DFT results

amorphous InGaZnO_x (In/Ga/Zn molar ratio 1/3/6), O atom (bonded to 2 Ga and 2 Zn; 3.24 Å from the defect) at interstitial H (charge -1; as a hydroxyl; nearest metals Zn at 2.5 Å, Zn at 2.5 Å, Zn at 2.6 Å, Zn at 2.8 Å and Zn at 3.0 Å) / LAK on r²SCAN geometries (remark: such values missed their lab check; a learned potential made the glass; it may ionize in a larger cell; metals trap two of the electrons, and in HSE06 such forms are almost never as stable as charge +1) / quadrupole coupling C_Q of ¹⁷O 4.02 MHz
fcc platinum, diffusion of interstitial fluorine, path: the lowest for long-range travel / GGA-PBEsol / migration barrier 0.70 eV
a-Al₂O₃ slab with 7.2 surface OH per nm², MoCl5 adsorbed on a full inhibitor layer of 1-octanethiol (bound by OctSH + OH* → C8H17S* + H2O; 4.5 per nm²), less one molecule per cell,, simulation cell cross-section 1.11 nm² / transition-state theory on optB88-vdW//r²SCAN+rVV10 (remark: not checked against measurements; one patch of a glass that a learned potential made; the slab has a lower form; with estimated vibrations) / Arrhenius activation energy of molecular desorption (400 °C) 1.22 eV / log10 of the rate constant of molecular desorption in s⁻¹ (250 °C) 7.7 / log10 of the rate constant of molecular desorption in s⁻¹ (400 °C) 10.3 / log10 of the rate constant of molecular desorption in s⁻¹ (550 °C) 11.9
zinc blende Ge₀.₅Si₀.₅, substitutional tungsten on the silicon site (W_Si), 1×10²⁰ neutral defects per cm³, each with 2 unpaired electrons, host modeled as ordered / PBEsol (partly with r²SCAN force constants) + T-matrix and Boltzmann transport (remark: the same calculation in r2SCAN missed its lab check; leaves out scattering by the defect's spin or reorientation; from a small supercell, whose images affect the defect strongly; the real, disordered material conducts heat much less well) / mean phonon-defect scattering rate from the mass change alone (0.5 THz) 0.060 ns⁻¹ / mean phonon-defect scattering rate from the mass change alone (1 THz) 1.4 ns⁻¹ / mean phonon-defect scattering rate from the mass change alone (1.5 THz) 20 ns⁻¹ / mean phonon-defect scattering rate from the mass change alone (2 THz) 180 ns⁻¹ / mean phonon-defect scattering rate from the mass change alone (3 THz) 32 ns⁻¹ / mean phonon-defect scattering rate from the mass change alone (4 THz) 33 ns⁻¹
C₂H₄ adsorbed on Rh(211), cell cross-section 1.07 nm^2 / rev-vdW-DF2 / work function (6.6 per nm²) 4.27 eV / mean Bader charge per adsorbate (6.6 per nm²) -0.16 e
amorphous In-Ga-Zn oxide (In:Ga:Zn = 1:2:1), O atom (bonded to 2 In and 1 Ga; 3.21 Å from the defect) at interstitial H (charge -1; as a hydroxyl; nearest metals In at 2.6 Å, Ga at 2.6 Å, In at 2.6 Å, Ga at 2.9 Å and Ga at 3.3 Å) / r²SCAN (remark: not checked against measurements; a learned potential made the glass; metals trap two of the electrons, and in HSE06 such forms are almost never as stable as charge +1; includes a lasting rearrangement of the glass; without the cell's charged background, about 0.2 eV higher per unit of positive charge; with the core hole its sign may differ) / initial-state O 1s binding-energy shift (relative to its element's mean in the defect-free film) -0.17 eV / initial-state O 1s binding-energy shift (relative to the same atom without the defect) -0.15 eV
gas-phase reaction BEt3 + HF → BEt2F + C2H6 / transition-state theory on ωB97M-V//PBE0-D3(BJ) (remark: not checked against measurements; the barrier from the reactants' complex may be much higher) / log10 of the rate per molecule in s⁻¹ under 100 Pa of the co-reactant (200 °C) -5.5 / log10 of the rate per molecule in s⁻¹ under 100 Pa of the co-reactant (300 °C) -4.0 / log10 of the rate per molecule in s⁻¹ under 100 Pa of the co-reactant (400 °C) -3.0
elemental silicon-I, aluminum–iron complex (Al_Si–Feᵢ), charge 0, spin 3/2, about Cs symmetry, nucleus: Fe with 9 Si at 2.45 to 2.80 Å and 1 Al at 2.46 Å, part of the defect and with the most spin / HSE06 (remark: transition-metal guests' couplings missed their lab check; the orbital term is left out, and may be large) / isotropic ⁵⁷Fe hyperfine coupling a -14.8 MHz / axial ⁵⁷Fe hyperfine coupling b (A∥ = a + 2b) 2.27 MHz
S-covered Al(110) at a coverage of 4.4 S atoms/nm², starting from the clean surface, reaction H2S(g) → S(surface) + H2(g), 0.90 nm^2 surface supercell / RPBE//r²SCAN+rVV10 (remark: r2SCAN+rVV10 missed its lab check; a rebuilt layer, which a real surface needn't reach) / mean reaction energy (from zero up to this coverage) -1.42 eV
Ag_Sn defect in a free-standing SnO monolayer / r²SCAN+rVV10 + spin-orbit coupling (remark: such values missed their lab check) / transition level above valence band (-1/-2) 3.71 eV / transition level below conduction band (-1/-2) -0.31 eV / transition level relative to the vacuum level (-1/-2) -2.15 eV
MoO₂Cl₂ + HCHO → Mo(HCOO)(OH)Cl₂ (addition, gas phase) / CCSD(T)//ωB97X-D3(BJ) (remark: not checked against measurements; its basis overbinds saddles with such heavy atoms, so the barrier is probably too low) / transition-state enthalpy at 298 K (relative to the separated reactants, triplet path, step 2 of 2) 276.2 kJ/mol
splitting of CHCCHCH(C)O* into co-products CHCCH* and CCHO* on the (111) face of molybdenum / rev-vdW-DF2 / C-C distance in the transition state (breaking bond) 1.91 Å / magnitude of the transition state's imaginary frequency (rigid slab) 324 cm-1 / net Bader charge on the adsorbate in the transition state -2.99 e / zero-point correction to the forward barrier -0.11 eV